Simulation summary

Calculations on interstitial Ar in TiC [Fm-3m] (another low site, Ar takes a site of C and pushes that atom out, Ar next to 6 Ti and 13 C, host C displaced off the lattice sites, 0.06 Å from the nearest ideal C site) with DFT (r2SCAN) yield a vibrational energy ħω of Ar in the fixed host (lowest of three modes) of 34 meV, a vibrational energy ħω of Ar in the fixed host (middle of three modes) of 35 meV and a vibrational energy ħω of Ar in the fixed host (highest of three modes) of 36 meV.
With DFT (r2SCAN), we obtain for Ar trapped at a vacancy of Si in TiSi2 [Fddd] (Ar next to 5 Ti and 9 Si) a vibrational energy ħω of Ar in the fixed host (lowest of three modes) of 23 meV, a vibrational energy ħω of Ar in the fixed host (middle of three modes) of 27 meV and a vibrational energy ħω of Ar in the fixed host (highest of three modes) of 27 meV.